{"compound": "amorphous Ga-Zn-O with Ga:Zn = 2:1", "system": "Ga atom (neighbours O at 1.84, 1.87, 1.89 and 1.89 Å; nearest metal Ga at 3.14 Å; 2.99 Å from the defect) at an O vacancy holding one H (charge 0; as H on metal; the missing O was bonded to 2 Ga and 1 Zn; nearest metals Ga at 1.6 Å, Zn at 1.8 Å, Ga at 3.0 Å, Zn at 3.3 Å and Ga at 3.4 Å)", "method": "LAK on r²SCAN geometries", "remark": "not checked against measurements; a learned potential made the glass; the isotropic part lacks core polarization; this form is never the stable one in HSE06", "isotropic ⁶⁹Ga hyperfine coupling [MHz]": 84.0, "principal ⁶⁹Ga hyperfine value (smallest in size) [MHz]": 79.0, "principal ⁶⁹Ga hyperfine value (middle in size) [MHz]": 80.0, "principal ⁶⁹Ga hyperfine value (largest in size) [MHz]": 93.0}
{"compound": "amorphous In-Ga-O with In:Ga = 1:5", "system": "Ga atom (neighbours O at 1.82, 1.86, 1.87 and 1.94 Å; nearest metal Ga at 2.99 Å; 4.05 Å from the defect) at an O vacancy holding one H (charge 0; as H on metal; the missing O was bonded to 3 Ga; nearest metals Ga at 2.1 Å, Ga at 2.3 Å, Ga at 2.5 Å, Ga at 3.2 Å and In at 3.4 Å)", "method": "HSE06 on r²SCAN geometries", "remark": "not checked against measurements; a learned potential made the glass; this method's Ga and In couplings were 30 to 70% too small in two measured radicals; the isotropic part lacks core polarization; this form is never the stable one in HSE06", "isotropic ⁶⁹Ga hyperfine coupling [MHz]": 232, "principal ⁶⁹Ga hyperfine value (smallest in size) [MHz]": 214, "principal ⁶⁹Ga hyperfine value (middle in size) [MHz]": 217, "principal ⁶⁹Ga hyperfine value (largest in size) [MHz]": 266}
{"compound": "amorphous Ga-Zn-O with Ga:Zn = 5:1", "system": "Ga atom (neighbours O at 1.87, 1.88, 1.90, 1.95 and 2.25 Å; nearest metal Ga at 2.89 Å; 2.99 Å from the defect) at an O vacancy with one H 2.9 Å away (charge 0; as H on metal; the missing O was bonded to 3 Ga; the metals nearest to the vacant site are Ga at 1.7 Å, Ga at 1.8 Å, Ga at 2.2 Å, Ga at 3.4 Å and Ga at 3.4 Å)", "method": "LAK on r²SCAN geometries", "remark": "not checked against measurements; a learned potential made the glass; the isotropic part lacks core polarization; this form is never the stable one in HSE06", "isotropic ⁶⁹Ga hyperfine coupling [MHz]": 85.8, "principal ⁶⁹Ga hyperfine value (smallest in size) [MHz]": 81.6, "principal ⁶⁹Ga hyperfine value (middle in size) [MHz]": 81.9, "principal ⁶⁹Ga hyperfine value (largest in size) [MHz]": 94.0}